formula & symmetry & system & functional & remark & vacancy–solute binding energy, positive for attraction [eV] \\
\hline
tantalum(III) nitride & P$\bar{6}$2m & vacancy-mediated Ag diffusion, on Ta's site, paired with a vacancy of Ta & r2SCAN & not checked against measurements; may not be converged with the cell's size & 0.24 \\
ScAl & Pm$\bar{3}$m & vacancy-mediated vanadium diffusion, on Sc's site, paired with a vacancy of Sc & PBEsol on r²SCAN geometries & not checked against measurements & 0.18 \\
RuTi & Pm$\bar{3}$m & vacancy-mediated La diffusion, on Ti's site, paired with a vacancy of Ti & r2SCAN & not checked against measurements & 0.82 \\
divanadium nitride & P$\bar{3}$1m & vacancy-mediated K diffusion, on V's site, paired with a vacancy of V & r2SCAN & not checked against measurements & 2.88 \\
ruthenium monosilicide & Pm$\bar{3}$m & vacancy-mediated Au diffusion, on Ru's site, paired with a vacancy of Ru & r2SCAN & not checked against measurements; may not be converged with the cell's size & 0.61 \\
iridium monosilicide & Pnma & vacancy-mediated La diffusion, on Si's site, paired with a vacancy of Si, axes b < a < c & RPBE on r²SCAN geometries & not checked against measurements; may not be converged with the cell's size; the host rearranges differently round the pair and the lone vacancy; in the lowest pair an atom of Ir has filled the Si vacancy and left its own site empty & 2.47 \\
molybdenum monocarbide & P$\bar{6}$m2 & vacancy-mediated Rh diffusion, on Mo's site, paired with a vacancy of Mo & optB86b-vdW on r²SCAN geometries & not checked against measurements & 0.48 \\
IrO2 & P42/mnm & Na migration by the vacancy mechanism, on Ir's site, paired with a vacancy of Ir & PBEsol on r²SCAN geometries & not checked against measurements; a structure wasn't relaxed in its final electronic state & 0.04 \\
Nb4N3 & I4/mmm & Ga migration by the vacancy mechanism, on Nb's site, paired with a vacancy of Nb & PBEsol on r²SCAN geometries & not checked against measurements & 0.41 \\
zirconium(III) nitride & Fm$\bar{3}$m & vacancy-mediated Be diffusion, on Zr's site, paired with a vacancy of Zr & RPBE on r²SCAN geometries & not checked against measurements & 0.36 \\
pentatitanium trisilicide & P6$_3$/mcm & vacancy-mediated Ga diffusion, on Ti's site, paired with a vacancy of Ti & RPBE on r²SCAN geometries & not checked against measurements & 0.24 \\
zirconium disilicide & Cmcm & vacancy-mediated Ca diffusion, on Si's site, paired with a vacancy of Si, axes c < a < b & RPBE on r²SCAN geometries & not checked against measurements & 0.96 \\
rhodium monosilicide & Pnma & vacancy-mediated Pd diffusion, on Rh's site, paired with a vacancy of Rh, axes b < a < c & r2SCAN & not checked against measurements & 0.14 \\
RhAl & Pm-3m & In migration by the vacancy mechanism, on Rh's site, paired with a vacancy of Rh & optB86b-vdW on r²SCAN geometries & not checked against measurements; may not be converged with the cell's size & 0.27 \\
tungsten monocarbide & P$\bar{6}$m2 & vacancy-mediated Sb diffusion, on W's site, paired with a vacancy of W & r2SCAN & not checked against measurements & 0.64 \\
ZrB2 & P6/mmm & Ir migration by the vacancy mechanism, on Zr's site, paired with a vacancy of Zr & PBEsol on r²SCAN geometries & not checked against measurements; may not be converged with the cell's size & 0.76 \\